Formula & System & Theory & Remark & log10 of the uptake selectivity for W(110) over Si$_3$N$_4$ (ratio of rates) at 150 °C & log10 of the uptake selectivity for W(110) over Si$_3$N$_4$ (ratio of rates) at 250 °C & log10 of the uptake selectivity for W(110) over Si$_3$N$_4$ (ratio of rates) at 350 °C \\
\hline
W(110) (bare) against a-Si$_3$N$_4$ terminated by NH$_2$ at 4.3 per nm² and NH at 4.3 per nm² & initial uptake of HfCl4 after the inhibitor trimethoxy(phenyl)silane (100 Pa; a full layer wherever it stays), precursor gas at 10 Pa & transition-state theory on optB88-vdW//r2SCAN+rVV10 (no better than guessing on published processes) & r2SCAN+rVV10 missed its lab check on sticking probabilities; first steps on ideal surfaces, not a film's selectivity; one patch of a glass that a learned potential made; the slab has a lower form; this approach missed its lab check on selectivity; uptake on Si3N4 may be too high; uptake on W(110) may be too high & 0.0 & 0.0 & -0.5 \\